Calculated properties

tetragonal DyCuOSe(101) surface (P4/nmm), 3.5 Å film by DFT (PBEsol) (remark: not the ground state) -> surface energy σ 0.6 J/m²
cubic TiMnIrZn(110) surface (F-43m), 8.5 Å film by r2SCAN meta-GGA (remark: doubtful) -> surface energy σ 1.8 J/m²
tetragonal Y3PdCu2(101) surface (P4/mmm), 9.8 Å film by r2SCAN meta-GGA -> surface energy σ 1.4 J/m²
Y4ScAs5 (I4/m), (001) surface, 8.5 Å film by DFT-LDA (remark: doubtful: it includes the strain energy of another functional's geometry) -> surface energy σ 0.9 J/m²
monoclinic Pb2SeTe(110) surface (P2/m), 7.7 Å film by PET-OMAD-S (machine-learned potential) -> surface energy σ 0.4 J/m²
orthorhombic PdAg5(100) surface (Cmmm), 8.1 Å film by EAM (force field) -> surface energy σ 1.1 J/m²
trigonal Ti2AgCu3(11-20) surface (P3m1), 4.0 Å film by r2SCAN meta-GGA -> surface energy σ 1.5 J/m²
hexagonal K2HfH6(10-10) surface (P-62m), 21.7 Å film by DFT (PBEsol) -> surface energy σ 0.4 J/m²
monoclinic Sr2PtZn(010) surface (P2_1/m), 4.4 Å film by r2SCAN meta-GGA -> surface energy σ 0.6 J/m²
orthorhombic CoGe(001) surface (Pnma), 6.0 Å film by r2SCAN meta-GGA -> surface energy σ 2.0 J/m²
orthorhombic TiMoSi(001) surface (Pnma), 16.1 Å film by r2SCAN+D3(BJ)-ATM (remark: doubtful: it includes the strain energy of another functional's geometry) -> surface energy σ 2.8 J/m²
Pd8Si2P (C2/m), (110) surface, 3.9 Å film by BLYP (remark: doubtful: it includes the strain energy of another functional's geometry) -> surface energy σ 0.9 J/m²
Co2Pt3Ni4 (C2/m), (100) surface, 10.4 Å film by HSE06 hybrid DFT (remark: doubtful: it includes the strain energy of another functional's geometry) -> surface energy σ 1.8 J/m²
BaPt2CuGa4 (R-3m), (10-10) surface, 4.9 Å film by r2SCAN+SOC (remark: doubtful: it includes the strain energy of another functional's geometry) -> surface energy σ 0.9 J/m²
Ti6CN2 (P42/mnm), (001) surface, 9.1 Å film by r2SCAN meta-GGA -> surface energy σ 2.9 J/m²
HoVO4 (I41/a), (001) surface, 5.5 Å film by PET-OMat-S (machine-learned potential) -> surface energy σ 0.6 J/m²
cubic MgAg2Cu(110) surface (Fm-3m), 4.4 Å film by rev-vdW-DF2 (remark: doubtful: it includes the strain energy of another functional's geometry) -> surface energy σ 1.0 J/m²
PtPdNi2 (R3m), (11-20) surface, 6.7 Å film by EAM (force field) -> surface energy σ 2.2 J/m²
tetragonal Pt4NiCu4(001) surface (I4/mmm), 5.5 Å film by r2SCAN meta-GGA (remark: doubtful) -> surface energy σ 2.0 J/m²
Ti3Nb (Amm2), (010) surface, 9.5 Å film by SevenNet-l3i5 (machine-learned potential) (remark: doubtful) -> surface energy σ 1.5 J/m²
rhombohedral Ir(0001) surface (R-3m), 13.3 Å film by MEAM (force field) -> surface energy σ 2.7 J/m²
monoclinic TiMo2NbC4(010) surface (C2/m), 7.7 Å film by vdW-DF3-opt2 (remark: doubtful: it includes the strain energy of another functional's geometry) -> surface energy σ 3.3 J/m²
rhombohedral KBrF6(11-20) surface (R-3m), 11.5 Å film by HSE06 hybrid DFT -> surface energy σ 0.0 J/m²
Y2Al (Pnma), (001) surface, 4.7 Å film by DFT (PBEsol) -> surface energy σ 1.3 J/m²
tetragonal Cs2CaF4(001) surface (I4/mmm), 22.1 Å film by vdW-DF-cx (remark: doubtful: it includes the strain energy of another functional's geometry) -> surface energy σ 0.2 J/m²
cubic Rb3Bi(110) surface, 6.3 Å film by SevenNet-0 (machine-learned potential) -> surface energy σ 0.0 J/m²
orthorhombic Pd8AuSn2(001) surface (Immm), 6.0 Å film by MACE-MPA-0 (machine-learned potential) -> surface energy σ 1.3 J/m²
Ti2Ni2GeSi (Pmc21), (010) surface, 7.0 Å film by HISS (remark: doubtful: it includes the strain energy of another functional's geometry) -> surface energy σ 2.7 J/m²
cubic Ir2ZnAl(110) surface (Fm-3m), 10.6 Å film by optB88-vdW (remark: doubtful: it includes the strain energy of another functional's geometry) -> surface energy σ 2.3 J/m²
tetragonal CuIn2PSe2(100) surface (I-4m2), 4.1 Å film by SevenNet-0 (machine-learned potential) -> surface energy σ 0.3 J/m²
monoclinic CoNiCu4(010) surface (Cm), 3.7 Å film by DFT-LDA (remark: doubtful: it includes the strain energy of another functional's geometry) -> surface energy σ 2.8 J/m²
orthorhombic YbAuIn2(001) surface (Cmcm), 3.8 Å film by DFT (PBEsol) -> surface energy σ 1.1 J/m²